Relaxed structures from a DFT study of O on Si's site at the I3 (T2) stacking fault on (0001) in Si (P63/mmc)

They can include metastable forms, forms that only their symmetry keeps from distorting, and reference structures, such as a clean host or a free molecule. Many lattices were held, and may come from another functional. Learned potentials proposed many of the starting structures, and made any amorphous part.

A periodic cell with the fault and a point defect at one site (1 O and 239 Si atoms), relaxed in r2SCAN:
240
Lattice="11.487 -6.632 0 0 13.264 0 0 0 31.6319" pbc="T T T"
Si 5.764 -3.302 0.029
Si 9.596 -3.306 0.031
Si 0.023 0.013 0.033
Si 3.849 0.011 0.025
Si 7.677 0.009 0.028
Si 1.935 3.327 0.025
Si 5.764 3.327 0.026
Si 9.594 3.327 0.024
Si 0.022 6.642 0.029
Si 3.846 6.644 0.028
Si 7.679 6.645 0.024
Si 1.935 9.963 0.031
Si 5.773 -3.293 2.4
Si 9.61 -3.299 2.403
Si 0.037 0.021 2.407
Si 3.858 0.019 2.396
Si 7.685 0.013 2.399
Si 1.946 3.331 2.396
Si 5.775 3.334 2.396
Si 9.608 3.333 2.393
Si 0.035 6.646 2.4
Si 3.854 6.649 2.399
Si 7.691 6.654 2.393
Si 1.948 9.972 2.403
Si 7.691 -4.398 3.196
Si 1.953 -1.081 3.215
Si 5.767 -1.082 3.21
Si 9.605 -1.087 3.198
Si 0.04 2.232 3.215
Si 3.861 2.229 3.197
Si 7.695 2.227 3.188
Si 1.947 5.535 3.21
Si 5.776 5.55 3.187
Si 9.606 5.546 3.19
Si 0.037 8.859 3.195
Si 3.862 8.861 3.198
Si 7.699 -4.387 5.564
Si 1.967 -1.068 5.594
Si 5.764 -1.073 5.586
Si 9.614 -1.084 5.567
Si 0.059 2.236 5.594
Si 3.875 2.236 5.566
Si 7.708 2.226 5.554
Si 1.953 5.527 5.586
Si 9.612 5.549 5.557
Si 5.782 5.561 5.554
Si 0.05 8.86 5.564
Si 3.868 8.868 5.567
Si 5.797 3.346 6.328
Si 5.78 -3.287 6.374
Si 9.62 -3.293 6.368
Si 0.035 0.02 6.37
Si 7.695 0.015 6.359
Si 3.871 0.058 6.431
Si 1.986 3.322 6.43
Si 9.622 3.336 6.351
Si 0.043 6.648 6.374
Si 3.861 6.656 6.358
Si 7.7 6.665 6.351
Si 1.958 9.977 6.368
Si 5.782 -3.282 8.745
Si 9.642 -3.286 8.736
Si 0.037 0.02 8.738
Si 7.689 0.011 8.724
Si 9.647 3.335 8.715
Si 5.847 3.375 8.684
Si 0.05 6.647 8.745
Si 3.855 6.652 8.723
Si 7.712 6.686 8.715
Si 1.976 9.992 8.736
Si 3.89 0.122 8.836
Si 2.052 3.305 8.836
Si 7.71 -4.375 9.529
Si 1.962 -1.055 9.544
Si 9.608 -1.08 9.53
Si 0.068 2.225 9.544
Si 7.737 2.228 9.482
Si 9.603 5.544 9.52
Si 5.798 5.585 9.482
Si 0.067 8.863 9.529
Si 3.87 8.859 9.53
Si 5.766 -1.069 9.557
Si 1.958 5.527 9.556
Si 4.06 2.343 9.733
Si 7.65 2.195 11.837
Si 5.727 5.526 11.838
Si 11.424 -4.472 11.904
Si 7.597 -4.377 11.894
Si 9.548 -1.12 11.897
Si 5.6 -0.936 11.919
Si 1.991 5.315 11.919
Si 9.523 5.496 11.887
Si 0.008 8.765 11.894
Si 3.806 8.826 11.897
Si 1.84 12.127 11.904
Si 5.648 3.259 12.395
O 3.071 1.77 12.513
Si 9.534 -3.324 12.697
Si 5.661 -3.222 12.683
Si 7.62 0.005 12.678
Si 9.56 3.274 12.672
Si 0.042 6.512 12.683
Si 3.815 6.595 12.678
Si 7.617 6.641 12.672
Si 11.412 6.587 12.698
Si 1.889 9.916 12.697
Si 3.57 0.174 12.771
Si 1.939 3.001 12.77
Si 5.632 3.25 14.839
Si 9.525 -3.341 15.045
Si 7.619 -0.012 15.027
Si 11.459 -0.034 15.031
Si 9.527 3.288 15.018
Si 3.8 6.602 15.027
Si 7.612 6.605 15.018
Si 11.445 6.607 15.05
Si 1.87 9.918 15.045
Si 5.701 9.938 15.031
Si 3.766 -0.03 15.092
Si 1.859 3.274 15.091
Si 7.563 4.365 15.729
Si 7.614 -2.223 15.829
Si 11.434 -2.234 15.843
Si 5.695 1.097 15.8
Si 9.541 1.08 15.818
Si 3.799 4.382 15.8
Si 11.437 4.395 15.833
Si 1.883 7.704 15.829
Si 5.707 7.72 15.818
Si 9.526 7.706 15.833
Si 3.784 11.017 15.844
Si 1.86 1.073 15.897
Si 7.606 4.39 18.135
Si 7.627 -2.223 18.201
Si 11.457 -2.231 18.213
Si 5.712 1.101 18.181
Si 9.549 1.086 18.192
Si 3.81 4.395 18.181
Si 11.453 4.401 18.204
Si 1.889 7.716 18.201
Si 5.715 7.725 18.192
Si 9.538 7.717 18.204
Si 3.797 11.036 18.213
Si 1.874 1.082 18.251
Si 9.539 -3.334 18.999
Si 3.809 -0.015 19.002
Si 7.627 -0.009 18.985
Si 11.46 -0.017 18.998
Si 1.892 3.305 19.002
Si 5.716 3.3 18.993
Si 9.527 3.302 18.972
Si 3.806 6.609 18.985
Si 7.623 6.599 18.972
Si 11.445 6.607 19.014
Si 1.883 9.928 18.999
Si 5.716 9.933 18.998
Si 9.55 -3.33 21.35
Si 7.636 -0.009 21.341
Si 11.466 -0.011 21.349
Si 5.725 3.305 21.347
Si 9.542 3.306 21.332
Si 3.811 6.617 21.341
Si 7.635 6.61 21.332
Si 1.892 9.934 21.35
Si 5.724 9.935 21.349
Si 3.815 -0.012 21.352
Si 1.898 3.309 21.352
Si 11.461 6.616 21.36
Si 11.469 -4.432 22.143
Si 5.729 -1.118 22.147
Si 9.551 -1.116 22.14
Si 3.812 2.2 22.144
Si 7.638 2.199 22.143
Si 11.46 2.202 22.137
Si 1.897 5.52 22.147
Si 5.725 5.514 22.143
Si 9.547 5.511 22.146
Si 3.81 8.829 22.141
Si 7.638 8.823 22.137
Si 1.897 12.147 22.143
Si 11.481 -4.425 24.515
Si 5.739 -1.11 24.518
Si 9.564 -1.11 24.513
Si 3.823 2.207 24.516
Si 7.651 2.206 24.516
Si 11.476 2.208 24.511
Si 1.908 5.524 24.518
Si 5.737 5.522 24.516
Si 9.562 5.52 24.517
Si 3.821 8.837 24.514
Si 7.651 8.834 24.512
Si 1.908 12.154 24.515
Si 9.566 -3.32 25.313
Si 3.824 -0.004 25.316
Si 7.653 -0.004 25.317
Si 11.48 -0.002 25.314
Si 1.909 3.313 25.316
Si 5.738 3.312 25.316
Si 9.565 3.311 25.319
Si 3.824 6.629 25.317
Si 7.651 6.628 25.319
Si 11.48 6.628 25.313
Si 1.907 9.944 25.313
Si 5.738 9.942 25.314
Si 5.75 -3.314 27.685
Si 9.578 -3.312 27.685
Si 0.006 0.003 27.684
Si 3.835 0.004 27.686
Si 7.665 0.003 27.688
Si 1.921 3.319 27.686
Si 5.75 3.32 27.687
Si 9.579 3.319 27.689
Si 0.006 6.636 27.685
Si 3.835 6.636 27.688
Si 7.664 6.636 27.689
Si 1.921 9.951 27.685
Si 7.666 -4.416 28.488
Si 1.922 -1.101 28.486
Si 5.751 -1.101 28.485
Si 9.581 -1.102 28.489
Si 0.008 2.215 28.486
Si 3.837 2.215 28.486
Si 7.666 2.214 28.489
Si 1.922 5.531 28.485
Si 5.751 5.531 28.489
Si 9.582 5.532 28.488
Si 0.009 8.847 28.488
Si 3.837 8.848 28.489
Si 7.678 -4.408 30.86
Si 1.933 -1.093 30.857
Si 5.762 -1.095 30.856
Si 9.592 -1.096 30.861
Si 0.02 2.221 30.857
Si 3.848 2.222 30.857
Si 7.677 2.22 30.859
Si 1.933 5.537 30.856
Si 5.761 5.538 30.859
Si 9.594 5.539 30.86
Si 0.022 8.853 30.86
Si 3.848 8.855 30.861

A periodic cell with the fault and a point defect at one site (1 O and 239 Si atoms), relaxed in r2SCAN:
240
Lattice="11.487 -6.632 0 0 13.264 0 0 0 31.6319" pbc="T T T"
Si 5.74 -3.304 0.04
Si 9.585 -3.318 0.04
Si 3.829 0.034 0.022
Si 7.662 -0.002 0.032
Si 1.944 3.3 0.022
Si 5.714 3.299 0.022
Si 9.56 3.313 0.04
Si 0.008 6.623 0.04
Si 3.829 6.637 0.032
Si 7.65 6.623 0.04
Si 11.483 6.63 0.032
Si 1.919 9.96 0.04
Si 9.651 -3.339 2.408
Si 5.724 -3.236 2.407
Si 7.675 -0.01 2.4
Si 3.829 0.311 2.382
Si 2.184 3.161 2.38
Si 5.474 3.161 2.38
Si 9.494 3.293 2.407
Si 0.059 6.575 2.407
Si 7.599 6.575 2.407
Si 11.47 6.622 2.4
Si 3.829 6.652 2.4
Si 1.934 10.027 2.408
O 3.829 2.214 2.517
Si 7.658 -4.421 3.192
Si 9.594 -1.118 3.205
Si 1.964 -0.974 3.203
Si 5.694 -0.974 3.204
Si 0.139 2.188 3.203
Si 7.519 2.188 3.203
Si 2.004 5.419 3.203
Si 5.655 5.418 3.203
Si 9.551 5.514 3.205
Si 0 8.842 3.192
Si 3.829 8.868 3.205
Si 3.829 2.209 5.53
Si 7.658 -4.422 5.561
Si 1.929 -1.083 5.571
Si 5.729 -1.084 5.571
Si 9.573 -1.106 5.571
Si 0.027 2.212 5.571
Si 7.631 2.212 5.571
Si 1.927 5.502 5.571
Si 5.731 5.502 5.571
Si 9.572 5.526 5.571
Si 0 8.842 5.561
Si 3.829 8.843 5.571
Si 5.744 -3.306 6.353
Si 9.582 -3.323 6.353
Si 0.003 0.001 6.366
Si 3.829 0.038 6.379
Si 7.655 0.001 6.367
Si 1.949 3.295 6.378
Si 5.709 3.296 6.377
Si 9.563 3.309 6.353
Si 0.01 6.626 6.353
Si 3.829 6.628 6.367
Si 7.648 6.626 6.353
Si 1.914 9.959 6.353
Si 5.745 -3.312 8.726
Si 9.576 -3.32 8.726
Si 0 0 8.735
Si 3.829 0.001 8.746
Si 7.658 0 8.736
Si 1.916 3.315 8.745
Si 5.742 3.315 8.745
Si 9.569 3.312 8.726
Si 0.004 6.63 8.726
Si 3.829 6.632 8.736
Si 7.654 6.63 8.726
Si 1.914 9.952 8.726
Si 7.658 -4.422 9.523
Si 1.914 -1.106 9.536
Si 5.744 -1.106 9.536
Si 9.575 -1.107 9.525
Si 0 2.21 9.535
Si 3.829 2.21 9.545
Si 7.658 2.21 9.536
Si 1.915 5.527 9.535
Si 5.744 5.527 9.535
Si 9.57 5.525 9.525
Si 0 8.842 9.523
Si 3.829 8.846 9.525
Si 7.658 -4.422 11.897
Si 1.914 -1.106 11.905
Si 5.745 -1.106 11.906
Si 9.574 -1.106 11.898
Si -0.001 2.21 11.905
Si 3.829 2.21 11.911
Si 7.659 2.21 11.905
Si 1.915 5.527 11.905
Si 5.744 5.527 11.905
Si 9.571 5.526 11.898
Si 0 8.842 11.897
Si 3.829 8.844 11.898
Si 5.744 -3.318 12.696
Si 9.571 -3.316 12.696
Si 3.829 -0.002 12.701
Si 7.66 -0.002 12.698
Si 1.914 3.316 12.701
Si 5.745 3.316 12.701
Si 9.574 3.316 12.695
Si -0.001 6.633 12.696
Si 3.829 6.634 12.697
Si 7.659 6.633 12.696
Si 11.485 6.63 12.697
Si 1.914 9.947 12.696
Si 5.744 -3.317 15.048
Si 9.572 -3.316 15.047
Si 0 -0.001 15.049
Si 7.659 0 15.049
Si 9.574 3.316 15.047
Si 0 6.632 15.048
Si 3.83 6.633 15.049
Si 7.659 6.633 15.047
Si 1.915 9.947 15.047
Si 3.83 -0.001 15.051
Si 1.914 3.317 15.051
Si 5.745 3.317 15.051
Si 9.573 -5.526 15.842
Si 7.658 -2.211 15.842
Si 1.914 1.105 15.843
Si 5.744 1.105 15.843
Si 9.573 1.106 15.842
Si -0.001 4.422 15.843
Si 3.829 4.422 15.843
Si 7.66 4.422 15.843
Si 1.914 7.737 15.842
Si 5.745 7.737 15.842
Si 0.001 11.053 15.842
Si 3.829 11.052 15.843
Si 9.573 -5.526 18.215
Si 3.829 -2.212 18.215
Si 7.658 -2.211 18.215
Si 1.914 1.105 18.216
Si 5.744 1.105 18.216
Si 9.573 1.106 18.215
Si -0.001 4.422 18.215
Si 3.829 4.422 18.216
Si 7.66 4.422 18.215
Si 1.914 7.737 18.215
Si 5.744 7.737 18.215
Si 0.001 11.053 18.215
Si 5.744 -3.317 19.009
Si 9.572 -3.316 19.01
Si 0 0 19.009
Si 3.83 -0.001 19.009
Si 7.659 0 19.009
Si 1.914 3.316 19.009
Si 5.745 3.317 19.009
Si 9.574 3.317 19.01
Si 0 6.633 19.009
Si 3.83 6.633 19.009
Si 7.659 6.633 19.01
Si 1.915 9.947 19.01
Si 5.744 -3.317 21.361
Si 9.572 -3.316 21.361
Si 3.829 -0.001 21.36
Si 7.66 -0.001 21.36
Si 1.914 3.317 21.36
Si 5.745 3.317 21.36
Si 9.574 3.316 21.361
Si -0.001 6.633 21.361
Si 3.829 6.634 21.36
Si 7.659 6.633 21.361
Si 11.485 6.631 21.36
Si 1.915 9.947 21.361
Si 7.659 -4.421 22.158
Si 11.486 -4.422 22.153
Si 5.746 -1.106 22.153
Si 9.574 -1.106 22.158
Si 3.83 2.211 22.152
Si 7.66 2.21 22.153
Si 1.915 5.529 22.153
Si 5.744 5.529 22.153
Si 9.572 5.526 22.159
Si 0.001 8.843 22.158
Si 3.83 8.844 22.158
Si 1.913 12.158 22.153
Si 7.659 -4.421 24.53
Si 11.484 -4.422 24.523
Si 5.747 -1.108 24.523
Si 9.574 -1.105 24.531
Si 3.83 2.211 24.522
Si 7.662 2.21 24.523
Si 1.914 5.531 24.523
Si 5.745 5.531 24.523
Si 9.573 5.527 24.531
Si 0.001 8.843 24.53
Si 3.83 8.844 24.531
Si 1.912 12.156 24.523
Si 5.745 -3.316 25.331
Si 9.572 -3.317 25.331
Si 0.001 0 25.328
Si 3.829 -0.005 25.312
Si 7.658 0 25.327
Si 1.91 3.319 25.312
Si 5.748 3.319 25.312
Si 9.573 3.315 25.331
Si 0 6.633 25.331
Si 3.829 6.632 25.327
Si 7.658 6.633 25.331
Si 1.914 9.948 25.331
Si 5.745 -3.315 27.702
Si 9.573 -3.318 27.702
Si -0.001 0 27.698
Si 3.829 -0.008 27.676
Si 7.659 0 27.697
Si 1.908 3.32 27.676
Si 5.75 3.32 27.676
Si 9.572 3.314 27.702
Si 0.002 6.633 27.702
Si 3.829 6.633 27.697
Si 7.656 6.633 27.702
Si 1.913 9.949 27.702
Si 3.829 2.211 28.434
Si 7.658 -4.421 28.51
Si 1.917 -1.101 28.497
Si 5.742 -1.101 28.497
Si 9.574 -1.106 28.499
Si 0.005 2.211 28.496
Si 7.654 2.21 28.497
Si 1.917 5.523 28.496
Si 5.741 5.523 28.497
Si 9.571 5.526 28.499
Si 0 8.843 28.51
Si 3.829 8.845 28.499
Si 3.829 2.211 30.78
Si 7.658 -4.421 30.885
Si 1.918 -1.097 30.869
Si 5.741 -1.097 30.868
Si 9.578 -1.108 30.869
Si 0.009 2.209 30.868
Si 7.65 2.209 30.868
Si 1.921 5.521 30.868
Si 5.738 5.521 30.868
Si 9.568 5.524 30.869
Si 0 8.843 30.885
Si 3.829 8.849 30.869

A periodic cell with the fault and a point defect at one site (1 O and 239 Si atoms), relaxed in r2SCAN:
240
Lattice="11.487 -6.632 0 0 13.264 0 0 0 31.6319" pbc="T T T"
Si 5.708 -3.286 0.032
Si 9.543 -3.307 0.024
Si 7.649 0.007 0.04
Si 11.466 0.023 0.023
Si 1.862 3.347 0.041
Si 9.53 3.333 0.032
Si 7.622 6.636 0.037
Si 11.458 6.647 0.03
Si 3.802 6.651 0.03
Si 1.894 9.979 0.037
Si 3.815 0.1 0.146
Si 5.651 3.28 0.148
Si 11.465 -6.605 2.393
Si 5.705 -3.29 2.393
Si 9.543 -3.331 2.385
Si 7.674 -0.008 2.404
Si 1.93 3.307 2.377
Si 9.533 3.339 2.393
Si 3.796 6.638 2.393
Si 7.588 6.577 2.401
Si -0.001 6.665 2.384
Si 1.93 10.036 2.401
Si 3.91 0.256 2.562
Si 5.564 3.119 2.563
Si 5.747 -1.075 3.208
Si 9.585 -1.112 3.186
Si 1.955 -0.972 3.207
Si 0.001 2.239 3.156
Si 7.636 2.195 3.208
Si 11.48 2.263 3.184
Si 5.649 5.425 3.207
Si 1.892 5.512 3.156
Si 9.551 5.541 3.194
Si 7.608 8.824 3.184
Si 3.808 8.855 3.194
O 4.428 1.868 3.499
Si 3.972 2.131 5.289
Si 7.682 -4.436 5.549
Si 0.023 2.206 5.516
Si 1.931 5.511 5.516
Si 0.026 8.831 5.549
Si 1.922 -1.11 5.559
Si 5.783 -1.138 5.565
Si 9.59 -1.114 5.551
Si 7.707 2.195 5.565
Si 5.752 5.525 5.559
Si 9.589 5.516 5.557
Si 3.848 8.835 5.557
Si 2.019 3.256 6.179
Si 9.602 -3.324 6.342
Si 0.012 0.004 6.346
Si 3.862 -0.01 6.293
Si 5.771 3.294 6.294
Si 0.023 6.612 6.342
Si 3.832 6.62 6.346
Si 7.683 -0.013 6.364
Si 9.611 3.307 6.36
Si 7.676 6.621 6.351
Si 1.935 9.939 6.35
Si 5.771 9.921 6.361
Si 1.969 3.285 8.605
Si 9.592 -3.326 8.709
Si 0.01 -0.005 8.711
Si 3.849 0.011 8.679
Si 7.679 -0.012 8.726
Si 5.744 3.294 8.68
Si 9.591 3.307 8.724
Si 0.019 6.62 8.709
Si 3.838 6.626 8.711
Si 7.669 6.621 8.717
Si 1.93 9.944 8.717
Si 5.761 9.936 8.724
Si 7.678 -4.432 9.518
Si 1.936 -1.103 9.495
Si 5.752 -1.11 9.503
Si 9.594 -1.117 9.516
Si 0.041 2.214 9.474
Si 3.843 2.203 9.504
Si 7.667 2.205 9.504
Si 1.933 5.49 9.475
Si 5.752 5.508 9.496
Si 9.586 5.52 9.518
Si 0.019 8.831 9.518
Si 3.842 8.835 9.517
Si 7.671 -4.428 11.888
Si 1.928 -1.108 11.872
Si 5.748 -1.11 11.878
Si 9.582 -1.112 11.885
Si 0.022 2.211 11.858
Si 3.837 2.205 11.878
Si 7.663 2.208 11.879
Si 1.924 5.507 11.858
Si 5.752 5.515 11.873
Si 9.584 5.522 11.887
Si 0.011 8.834 11.888
Si 3.838 8.834 11.887
Si 5.752 -3.321 12.678
Si 9.59 -3.324 12.673
Si 0.013 0.001 12.668
Si 3.837 -0.004 12.679
Si 7.664 -0.005 12.674
Si 1.925 3.309 12.679
Si 5.75 3.31 12.679
Si 9.58 3.309 12.678
Si 0.015 6.62 12.673
Si 3.834 6.619 12.668
Si 7.664 6.624 12.678
Si 1.924 9.946 12.678
Si 5.747 -3.318 15.032
Si 9.58 -3.321 15.028
Si 0.005 0.001 15.025
Si 3.832 -0.002 15.033
Si 7.661 -0.003 15.029
Si 1.918 3.313 15.034
Si 5.745 3.313 15.033
Si 9.575 3.313 15.032
Si 0.007 6.626 15.028
Si 3.83 6.626 15.025
Si 7.659 6.628 15.031
Si 1.918 9.948 15.031
Si 3.832 -2.212 15.829
Si 7.663 -2.214 15.825
Si 1.917 1.103 15.83
Si 5.746 1.103 15.829
Si 9.577 1.101 15.825
Si 0.004 4.418 15.831
Si 3.831 4.419 15.831
Si 7.66 4.418 15.829
Si 1.918 7.735 15.826
Si 5.743 7.734 15.825
Si 9.575 7.734 15.826
Si 0.002 11.054 15.825
Si 3.824 -2.209 18.205
Si 7.654 -2.21 18.202
Si 11.482 -2.209 18.206
Si 1.909 1.107 18.206
Si 5.739 1.107 18.204
Si 9.568 1.107 18.202
Si 3.824 4.424 18.206
Si 7.653 4.423 18.204
Si 11.482 4.424 18.202
Si 1.91 7.739 18.202
Si 5.737 7.739 18.201
Si 9.568 7.739 18.202
Si 5.738 -3.314 19
Si 9.566 -3.314 19.002
Si 3.824 0.002 19.001
Si 7.653 0.002 18.999
Si 11.482 0.003 19.002
Si 1.909 3.318 19.002
Si 5.738 3.318 19.001
Si 9.568 3.318 19
Si 3.823 6.636 19.002
Si 7.652 6.635 19
Si 11.48 6.634 19.002
Si 1.909 9.95 19
Si 9.559 -3.311 21.357
Si 3.818 0.005 21.355
Si 7.647 0.005 21.353
Si 11.475 0.007 21.357
Si 1.902 3.322 21.356
Si 5.733 3.321 21.355
Si 9.561 3.322 21.356
Si 3.818 6.64 21.356
Si 7.647 6.638 21.355
Si 11.474 6.636 21.356
Si 1.903 9.953 21.355
Si 5.732 9.953 21.356
Si 11.474 -4.416 22.153
Si 1.902 -1.1 22.15
Si 5.733 -1.099 22.152
Si 9.56 -1.099 22.154
Si 3.817 2.217 22.151
Si 7.647 2.216 22.152
Si 11.475 2.219 22.156
Si 1.903 5.534 22.152
Si 5.732 5.533 22.15
Si 9.559 5.532 22.158
Si 7.644 8.848 22.156
Si 3.817 8.851 22.158
Si 11.468 -4.414 24.526
Si 1.898 -1.096 24.523
Si 5.728 -1.094 24.525
Si 9.552 -1.094 24.529
Si 3.812 2.221 24.524
Si 7.64 2.219 24.525
Si 11.469 2.225 24.532
Si 1.899 5.539 24.525
Si 5.727 5.537 24.523
Si 9.553 5.536 24.534
Si 3.812 8.855 24.534
Si 7.637 8.851 24.532
Si 5.725 -3.3 25.336
Si 9.553 -3.307 25.325
Si 3.811 0.009 25.323
Si 7.636 0.012 25.337
Si 11.469 0.012 25.325
Si 1.895 3.327 25.321
Si 5.726 3.327 25.323
Si 9.55 3.324 25.336
Si 3.815 6.642 25.33
Si 7.636 6.64 25.336
Si 11.472 6.639 25.33
Si 1.896 9.964 25.336
Si 11.472 -6.622 27.703
Si 5.718 -3.292 27.711
Si 9.546 -3.305 27.695
Si 3.809 0.015 27.692
Si 7.629 0.017 27.713
Si 11.464 0.019 27.694
Si 1.888 3.332 27.689
Si 5.721 3.327 27.693
Si 9.54 3.327 27.71
Si 3.813 6.641 27.703
Si 7.625 6.638 27.712
Si 1.894 9.975 27.712
Si 11.462 -4.409 28.49
Si 1.907 -1.076 28.53
Si 5.712 -1.08 28.527
Si 9.55 -1.091 28.492
Si 3.805 2.225 28.481
Si 7.621 2.227 28.527
Si 11.464 2.231 28.5
Si 1.892 5.543 28.49
Si 5.715 5.52 28.53
Si 9.55 5.542 28.497
Si 3.805 8.855 28.497
Si 7.63 8.854 28.5
Si 3.767 2.248 30.842
Si 11.458 -4.409 30.856
Si 1.92 -1.058 30.918
Si 5.7 -1.056 30.911
Si 9.556 -1.094 30.858
Si 7.594 2.226 30.911
Si 11.457 2.239 30.87
Si 1.89 5.547 30.856
Si 5.706 5.5 30.918
Si 9.543 5.542 30.865
Si 3.802 8.862 30.865
Si 7.62 8.857 30.87
